Simulation summary

Formula & Symmetry & Case & Theory & Remark & Result & expt. \\
\hline
In1 Sc1 Se2 Te1 & R3m & at the lattice parameters of ScGaSe₂Te & PBE+D3(BJ) & - & mean nearest-neighbour distance 2.715 Å; mean distance d_avg of the 6 nearest atoms from the In site 2.856 Å & - \\
TaSiC2 & P3m1 & at 6 GPa & GGA-PBEsol & - & cell parameter a 3.183 Å; cell parameter along the c axis 16.19 Å; crystal density 8.173 g/cc; mean nearest-neighbour distance 1.940 Å; minimum distance from Si to its nearest neighbors 1.859 Å; longest Si bond length in the first coordination shell 1.947 Å & - \\
lithium bismuthate & C2/c & - & MACE-MPA-0 (machine-learned potential) & without LO-TO splitting & maximum zone-center phonon frequency (no LO-TO splitting) 574 cm-1 & - \\
Mg1 O4 Sn3 & P4mm & - & PBE+D3(BJ) & - & hole eff. mass (directional harmonic avg.) 1.079 mₑ & - \\
ordered InSe₀.₂₅S₀.₇₅ & P3̄m1 & biaxial ε∥ = +2%, (0001) plane & r2SCAN+D3(BJ) & - & ε⊥ (normal to the (0001) plane) -1.539 % & - \\
ordered Sc₀.₇₅In₀.₂₅N & R3̄m & ε_[0001] = -1.5%, uniaxial & GGA-PBEsol & - & hole eff. mass (directional harmonic avg.) 0.541 mₑ; energy relative to the unstrained structure 2.964 meV/atom; tension-positive uniaxial stress -5.294 GPa & - \\
Be1 Pb1 S2 & P6̄m2 & - & HSE06 hybrid DFT & - & theoretical bandgap energy 1.68 eV & - \\
C1 Hf5 N4 & R3̄m & ε_[11̄00] = +1.5%, uniaxial & GGA-PBE & - & cell parameter a 3.261 Å; cell parameter along the c axis 39.24 Å; crystal density 13.37 g/cc; mean nearest-neighbour distance 2.268 Å; minimum distance from N to its nearest neighbors 2.263 Å; longest N bond length in the first coordination shell 2.340 Å & - \\
hexagonal perovskite rubidium nickel chloride & - & ε_[0001] = -1%, uniaxial & PBE+U & - & largest atomic spin magnetic moment 1.683 μB & unstrained RbNiCl3 (P63/mmc): ordered moment 1.6 μB (for Ni, extrapolated to 0 K) \\
ordered Si₁.₅Ge₁.₅N₄ & Cc & shear strain of +5.4% between the [001] and [010] directions & GGA-PBEsol & doubtful & hole eff. mass (directional harmonic avg.) 1.490 mₑ & - \\
Ba1 Br1 Cl1 O6 & Cc & - & MACE-MPA-0+D3(BJ) (machine-learned potential) & - & bulk elastic modulus 18 GPa & - \\
ordered W₀.₅Mo₀.₅S₁.₂₅Se₀.₇₅ & Pm & ε_[100] = +1.2%, uniaxial & DFT-LDA & - & theoretical bandgap energy 0.74 eV & - \\